Simulation summary

Sr8Rh3Ag2 [Cmmm, no. 65] by r²SCAN => CIELAB lightness L* 80, colour parameter a* 2, b* (CIELAB color) 0.00, chroma (C*_ab) 2
Au5Ge [C2] by r²SCAN => DOS(E_F) 0.27 per eV per atom
BaCa2Ge3O9 [P-1, no. 2] by r²SCAN => C44 28.5 GPa, C55 33.5 GPa, C66 39.4 GPa, C14 2.8 GPa, C15 0.7 GPa, C16 -0.4 GPa
SrPdSn2 [R-3m, no. 166] by r²SCAN => abs. cross section per particle volume (small sphere in water, 400–700 nm) 19 μm²/μm³, abs. cross section per particle volume (small sphere in water, 700–1350 nm) 7.4 μm²/μm³